Simulation summary

[r2SCAN on r2SCAN+rVV10 geometries] Mo(110), with half a layer of O in threefold hollows (2×1), C atom (in C2H6Al; bonded to 3 H and Al; one of 2 alike) of reacted AlMe3 (split into C2H6Al (on O) and CH3 (on Mo)), coverage 0.89 per nm² (remark: other products may be lower): C Bader charge (ground state) = -0.69 e, final-state partial charge on C from Bader analysis, including the charge of the core hole = -1.33 e, ΔN_Bader of the adsorbate (core-hole state minus ground state, overestimates charge transfer) = 0.28, initial-state ΔBE(C 1s) range across like atoms (max − min) = 0.07 eV
[GGA-PBEsol] LuPd2Si2 in I4/mmm, r2SCAN structure: Sharvin conductance per unit area through the (001) plane = 0.841 ×10¹⁵ S/m², Sharvin conductance per unit area through the (100) plane = 0.589 ×10¹⁵ S/m², Sharvin conductance per unit area through the (110) plane = 0.562 ×10¹⁵ S/m², Sharvin conductance per unit area through the (101) plane = 0.644 ×10¹⁵ S/m², Sharvin conductance per unit area through the (111) plane = 0.589 ×10¹⁵ S/m²
[ωB97M-V//ωB97X-D3(BJ)] SiHCl2⁺ → H⁺ + SiCl2 in the gas phase (remark: not checked against measurements): dissociation energy at 0 K = 7.61 eV
[r2SCAN+rVV10] one copper atom adsorbed on a 1T-phase HfS2 monolayer (remark: this method missed its lab check on barriers; may depend on the cell and k-mesh): lowest hopping diffusion barrier = 0.521 eV
[RPBE//r2SCAN+rVV10] originally pristine β-phase Si3N4(10-10) surface that has adsorbed 2.3 HF per square nanometer, reaction HF(g) → HF(surface, split or whole), surface unit cell of 1.32 nm² (remark: not checked against measurements; a rebuilt layer, which a real surface needn't reach): mean reaction energy between zero coverage and this coverage = -4.28 eV, average reaction energy from 1.5 per nm² to this coverage = -4.39 eV
[transition-state theory on rev-vdW-DF2//r2SCAN+rVV10] Si(111) with every top Si atom bearing a single F, etch step (*Si)3Si• + SF4(g) → (*Si)3SiF + SF3(g) (the dangling bond taking F from SF4), surface unit cell of 1.15 nm² (remark: r2SCAN+rVV10 missed its lab check on barriers; semilocal DFT tends to lower or remove radicals' barriers): log10 of the rate of passing over the activation barrier in s⁻¹ per available site, gas reactant at 1 Torr, 250 °C = 4.0, log10 of the rate of passing over the activation barrier in s⁻¹ per available site, gas reactant at 1 Torr, 600 °C = 3.4
[r2SCAN+rVV10] HCOOH adsorbed on amorphous SiO2 with 4.1 Si-CH3 per nm², coverage 0.69 per nm², intact (remark: one small patch, and a learned potential made the glass; at best metastable, as a reacted form is lower in r2SCAN+rVV10): Bader charge on the adsorbate (net, positive for electron loss) = -0.02 e, change in vacuum level on adsorption = 0.23 eV
[r2SCAN-D4//ωB97X-D3(BJ)] gas-phase dissociative electron attachment e⁻ + Al(NEtMe2) → Al⁻ + NEtMe2 (remark: not checked against measurements): thermochemical onset at 0 K = 0.13 eV